{"compound": "polycrystalline IrAl conductor line in the CsCl structure with a 1 nm nonconducting liner", "system": "trench twice as deep as wide, 295 K, diffuse walls, no grain boundaries", "method": "LAK + a Boltzmann-Landauer line model", "remark": "not checked against measurements; some of the line model's inputs missed their lab checks", "per-length wire resistance in a 12 nm wide trench [Ω/μm]": 1080}
{"compound": "polycrystalline hcp Ru interconnect line with a 1 nm nonconducting liner", "system": "aspect ratio 2, 295 K, diffuse walls, grain length = line width", "method": "PBEsol + a Boltzmann-Landauer line model", "remark": "not checked against measurements; some of the line model's inputs missed their lab checks; the grain boundaries' resistance may not be converged", "per-length wire resistance in a 8 nm wide trench [Ω/μm]": 2620, "per-length wire resistance in a 10 nm wide trench [Ω/μm]": 1270, "per-length wire resistance in a 15 nm wide trench [Ω/μm]": 376, "per-length wire resistance in a 20 nm wide trench [Ω/μm]": 169, "per-length wire resistance in a 50 nm wide trench [Ω/μm]": 17.2, "per-length wire resistance in a 12 nm wide trench [Ω/μm]": 722}